SevenNet-l3i5 (machine-learned potential) run on GaMg (space group Cmcm), Pb_Mg defect, 1 in 12 finished: ΔE_sub = 0.63 eV
PET-OMat-S (machine-learned potential) run on FeTaB₄ (space group P6/mmm) finished: elastic stiffness c44 = 158.3 GPa, Poisson's ratio (Voigt–Reuss–Hill average) = 0.221, longitudinal acoustic velocity (polycrystalline average) = 7.333 km s⁻¹, transverse acoustic velocity vT in polycrystalline form = 4.390 km s⁻¹, Debye temperature ΘD from the average sound velocity = 719.9 K